Calculated properties

Si2CGe (Pm), (001)-plane biaxial strain: -0.75%
functional: PBEsol
near-Fermi-level density of states (DOS, window half-width ≈ 0.4 eV): 0.136 states/eV per atom
ΔE vs. the undeformed cell: 1.745 meV/atom
direction-averaged in-plane stress σ_ip (positive for tension): -2.113 GPa